Calculated properties

Crystal & Symmetry & Case & Theory & Surface energy [J/m2] \\
\hline
Be$_8$BaAs$_2$P$_4$ & Immm, No. 71 & (001)-oriented surface & r2SCAN+rVV10 & 0.82 \\